[rev-vdW-DF2//r²SCAN+rVV10] amorphous Si3N4 with 4.3 NH2 and 4.3 NH per nm², (cyclopentadienyl)tris(dimethylamido)hafnium adsorbed on a full inhibitor layer of pivalic acid (bound by tBuCOOH + NH2* → C5H9O2* + NH3; 3.4 per nm²), less one molecule per cell,, 1.16 nm² cell (remark: not checked against measurements; one patch of a glass that a learned potential made; the slab has a lower form): molecular adsorption energy (negative if bound) = -0.77 eV
[transition-state theory with Eckart tunneling on PBE0-D3(BJ)//ωB97X-D3(BJ)] gas-phase ligand-exchange reaction B(CH3)3 + Si2H6 → BH(CH3)2 + CH3SiH2SiH3 (remark: not checked against measurements): log10 of the rate constant in cm³ molecule⁻¹ s⁻¹ (100 °C, high-pressure limit) = -28.8, log10 of the rate constant in cm³ molecule⁻¹ s⁻¹ (200 °C, high-pressure limit) = -25.9, log10 of the rate constant in cm³ molecule⁻¹ s⁻¹ (300 °C, high-pressure limit) = -23.9, log10 of the rate constant in cm³ molecule⁻¹ s⁻¹ (400 °C, high-pressure limit) = -22.5
[r²SCAN-D4//ωB97X-D3(BJ)] gas-phase dissociative ionization e⁻ + AlMe2(NEt2) → AlMe(NEt2)⁺ + CH3 + 2 e⁻ (remark: not checked against measurements): thermochemical threshold energy at 0 K = 9.09 eV
[HSE06 ΔSCF on r²SCAN geometries] In-Ga-Zn oxide (amorphous, 3:1:2 metal atomic ratio), O atom (neighbours In at 2.03 Å (which has 5 O), Ga at 2.08 Å (4 O), In at 2.14 Å (6 O), In at 2.19 Å (6 O); H at 2.29 Å; 2.29 Å from the defect) at interstitial H (charge -1; as H on metal; nearest metals Ga at 1.8 Å, In at 1.8 Å, Zn at 2.9 Å, In at 3.0 Å and In at 3.3 Å) (remark: not checked against measurements; a learned potential made the glass; usually not the lowest form at this charge; without the cell's charged background, about 0.2 eV higher per unit of positive charge): core-level O 1s binding-energy shift (relative to its element's mean in the defect-free film) = 0.07 eV
[B2GP-PLYP-D3(BJ)//ωB97X-D3(BJ)] the gas-phase dissociative electron attachment e⁻ + PMe2(OSiMe3) → PMe2 + OSiMe3⁻ (remark: not checked against measurements): thermochemical threshold energy at 0 K = 1.35 eV
[ωB97M-V//PBE0-D3(BJ)] the gas-phase reaction La(EtCp)3 → La(EtCp)2 + EtCp (remark: not checked against measurements): bond dissociation enthalpy at 298 K = 435.4 kJ/mol, Gibbs energy of reaction at 298 K and 1 bar = 372 kJ/mol, Gibbs energy of reaction at 500 K and 1 bar = 326 kJ/mol, Gibbs energy of reaction at 700 K and 1 bar = 280 kJ/mol
[PBEsol] brookite TiO2 with 2 La for Ti and 1 O vacancy in 8 formula units, lowest arrangement found, stress-free (remark: the same calculation in r2SCAN+rVV10 missed its lab check; the rutile cell is probably only metastable; the rutile cell is partly reconstructed; the brookite cell is probably only metastable; the brookite cell is partly reconstructed; these methods wrongly put other TiO2 phases below rutile; the brookite cell's phonons weren't tested): energy relative to the rutile phase = -121.7 meV per formula unit
[optB88-vdW//rev-vdW-DF2] Rh(acac)3* + O* → Rh(CH3C(O)CHC(CH2)O)(acac)2* + OH* on Rh(211), acac: acetylacetonate (remark: this method puts whole depositions too far uphill): reaction energy (each species adsorbed separately) = -1.78 eV
[r²SCAN] Ge (Fd-3m) with Ga on 1.56% of the Ge sites (6.8×10²⁰ cm⁻³), periodic array of neutral dopants, at the undoped r2SCAN lattice, no spin-orbit coupling, conduction band edge taken at L (remark: not checked against measurements): band velocity relative to the undoped band's (corrected for the array's band folding, at the Fermi surface) = 1, spectral weight kept by the unfolded band (at the Fermi surface) = 96 %, share of the band on Ga (at the Fermi surface) = 2.8 %, share of the band on the replaced atom before doping (at the Fermi surface) = 1.6 %
[ωB97M-V/SMD//B3LYP-D4] H3PO4-mediated hydrolytic cleavage of the Si–Si bond of the silicon model cluster Si(SiH3)2(OH)-SiH3 in water, 3 extra explicit H2O, [etchant] = 1 M, direct route, no adduct (remark: this method missed its lab check): Gibbs energy of the transition state relative to the separated reactants (Si-O forms, Si-Si breaks and 3 H transfers, 25 °C) = 124.7 kJ/mol, Gibbs energy of the product complex relative to the separated reactants (25 °C) = -62.7 kJ/mol
[HSE06] N_O in low-density a-InGaZnO4 (5.24 g/cm³), O site with d(O–Ga) = 1.91 Å, d(O–Zn) = 1.95 Å, d(O–In) = 2.17 Å in the defect-free cell (remark: a learned potential made the glass; not checked against measurements, and a related check on crystals missed; the RPA puts such levels lower in energy; one site in one model): transition level below conduction band (+1/-1) = 1.47 eV
[r²SCAN ΔSCF on r²SCAN+rVV10 geometries] bare TiN (100) substrate, surface Ti atom (bonded to 5 N, and to N of the adsorbate; 0.1 Å below the adsorbate-free surface's top heavy atom) beside intact adsorbed NMe3, θ = 0.86 nm⁻² (remark: its lab check passed, but had no case like this): core-level Ti 2p3/2 binding-energy shift (relative to the substrate's own line) = 0.18 eV, initial-state part of the Ti 2p3/2 shift (relative to the substrate's own line) = 0.28 eV, final-state (screening) part of the Ti 2p3/2 shift (relative to the substrate's own line) = -0.10 eV